With HSE06 (partly with r²SCAN force constants) + T-matrix and Boltzmann transport, we obtain for a tungsten interstitial defect (W(i)) in Si (neutral, 1e20 defects/cm³) (remark: the same calculation in r2SCAN missed its lab check; from a small supercell, whose images affect the defect strongly) a mean phonon-defect scattering rate (1 THz) of 1.3 ns⁻¹, a mean phonon-defect scattering rate (1.5 THz) of 8.8 ns⁻¹, a mean phonon-defect scattering rate (2 THz) of 42 ns⁻¹, a mean phonon-defect scattering rate (3 THz) of 300 ns⁻¹, a mean phonon-defect scattering rate (4 THz) of 240 ns⁻¹ and a mean phonon-defect scattering rate (6 THz) of 210 ns⁻¹.
Calculations on Fe on Zn's site in wurtzite ZnO (P63mc) (charge +1, 5 unpaired electrons, no free-carrier scattering, 1e20 defects/cm³) with r²SCAN + T-matrix and Boltzmann transport (remark: this method missed its lab check on dopants that give free carriers; the defect's scattering is probably a little low; leaves out scattering by the defect's spin or reorientation; the longest shear waves are probably too slow) yield a mean phonon-defect scattering rate (0.5 THz) of 0.0038 ns⁻¹ and a mean phonon-defect scattering rate (1 THz) of 0.057 ns⁻¹.
With PBEsol (partly with r²SCAN force constants) + T-matrix and Boltzmann transport, we obtain for a titanium atom occupying a tin lattice site (TiSn) in rutile SnO2 (neutral, 1e20 defects/cm³) (remark: the same calculation in r2SCAN missed its lab check) a mean phonon-defect scattering rate (1.5 THz) of 0.41 ns⁻¹, a mean phonon-defect scattering rate (2 THz) of 1.3 ns⁻¹, a mean phonon-defect scattering rate (3 THz) of 15 ns⁻¹, a mean phonon-defect scattering rate (4 THz) of 13 ns⁻¹, a mean phonon-defect scattering rate (6 THz) of 38 ns⁻¹ and a mean phonon-defect scattering rate (8 THz) of 100 ns⁻¹.
With HSE06 (partly with r²SCAN force constants) + T-matrix and Boltzmann transport, we obtain for Sc on Ga's site in beta-Ga2O3 (C2/m) (octahedral Ga site, neutral, 1e20 defects/cm³) (remark: the same calculation in r2SCAN missed its lab check) a mean phonon-defect scattering rate (1.5 THz) of 0.28 ns⁻¹, a mean phonon-defect scattering rate (2 THz) of 1.1 ns⁻¹, a mean phonon-defect scattering rate (3 THz) of 3.6 ns⁻¹, a mean phonon-defect scattering rate (4 THz) of 13 ns⁻¹ and a mean phonon-defect scattering rate (6 THz) of 17 ns⁻¹.
With PBEsol (partly with r²SCAN force constants) + T-matrix and Boltzmann transport, we obtain for an oxygen atom occupying a phosphorus lattice site (OP) in zinc-blende BP (F-43m) (neutral, 1 unpaired electron, 1e20 defects/cm³) (remark: the same calculation in r2SCAN missed its lab check; leaves out scattering by the defect's spin or reorientation; from a small supercell, whose images affect the defect strongly) a mean phonon-defect scattering rate (1.5 THz) of 0.089 ns⁻¹, a mean phonon-defect scattering rate (2 THz) of 0.28 ns⁻¹, a mean phonon-defect scattering rate (3 THz) of 1.5 ns⁻¹, a mean phonon-defect scattering rate (4 THz) of 5.5 ns⁻¹, a mean phonon-defect scattering rate (6 THz) of 42 ns⁻¹ and a mean phonon-defect scattering rate (8 THz) of 61 ns⁻¹.
Calculations on Al on Hf's site in monoclinic HfO2 (P21/c) (charge -1, no free-carrier scattering, 1e20 defects/cm³) with PBEsol (partly with r²SCAN force constants) + T-matrix and Boltzmann transport (remark: the same calculation in r2SCAN missed its lab check on dopants that give free carriers; the defect's scattering is probably a little low; the host's anharmonic force constants fit less well than usual) yield a mean phonon-defect scattering rate (1.5 THz) of 3.6 ns⁻¹, a mean phonon-defect scattering rate (2 THz) of 12 ns⁻¹, a mean phonon-defect scattering rate (3 THz) of 51 ns⁻¹, a mean phonon-defect scattering rate (4 THz) of 68 ns⁻¹, a mean phonon-defect scattering rate (6 THz) of 76 ns⁻¹ and a mean phonon-defect scattering rate (8 THz) of 110 ns⁻¹.
Calculations on an iron atom occupying a carbon lattice site (FeC) in 3C-SiC (neutral, Fe relaxed off the site, like an interstitial beside a vacancy, 1e20 defects/cm³) with r²SCAN + T-matrix and Boltzmann transport (remark: this method missed its lab check) yield a mean phonon-defect scattering rate (2 THz) of 0.93 ns⁻¹, a mean phonon-defect scattering rate (3 THz) of 17 ns⁻¹, a mean phonon-defect scattering rate (4 THz) of 190 ns⁻¹, a mean phonon-defect scattering rate (6 THz) of 180 ns⁻¹, a mean phonon-defect scattering rate (8 THz) of 160 ns⁻¹ and a mean phonon-defect scattering rate (12 THz) of 150 ns⁻¹.
Calculations on a boron atom occupying an indium lattice site (BIn) in rhombohedral GaInZnO4 (R3m) (ordered model, neutral, B relaxed off the site, like an interstitial beside a vacancy, 1e20 defects/cm³) with r²SCAN + T-matrix and Boltzmann transport (remark: this method missed its lab check; the real, disordered material conducts heat much less well) yield a mean phonon-defect scattering rate (0.5 THz) of 0.12 ns⁻¹, a mean phonon-defect scattering rate (1 THz) of 1.8 ns⁻¹, a mean phonon-defect scattering rate (1.5 THz) of 9.8 ns⁻¹, a mean phonon-defect scattering rate (2 THz) of 29 ns⁻¹, a mean phonon-defect scattering rate (3 THz) of 87 ns⁻¹ and a mean phonon-defect scattering rate (4 THz) of 130 ns⁻¹.